{"formula": "ScHf5N6", "sg": "C2/m", "case": "(10-1) surface", "xc": "r²SCAN", "work function [eV]": 1.98}